DFT results

- In2As2Te5 [P-3m1], (0001) surface: r²SCAN+rVV10 specific surface energy 0.16 J/m2
- Ca3In2As4 (calcium indium arsenide) [Pnnm, No. 58], (110) face: r²SCAN+rVV10 specific surface energy 0.81 J/m2
- ScRhSi2 [Pnma], (011) surface: r2SCAN specific surface energy 1.84 J/m2
- Zr3TlO (zirconium thallium oxide) [Cmcm, No. 63], (021) face: r2SCAN specific surface energy 1.47 J/m2
- Mg5Ga6 intermetallic [Cmmm, No. 65], (041) face: r2SCAN specific surface energy 0.68 J/m2
- orthorhombic BeN2Si (010): r²SCAN+rVV10 specific surface energy 2.81 J/m2
- Y2AsBr2 [P-3m1], (0001) surface: r2SCAN specific surface energy 0.02 J/m2
- HfVBr6 [P-31m], (21-30) surface: r²SCAN+U specific surface energy 0.03 J/m2